{"compound": "CoFeNiPt", "space_group": "R3m, #160", "method": "revPBE", "remark": "doubtful: it includes the strain energy of another functional's geometry", "formation energy referenced to the R3m phases of FeCo2Ni and FePt2Ni [meV per atom]": 37.83}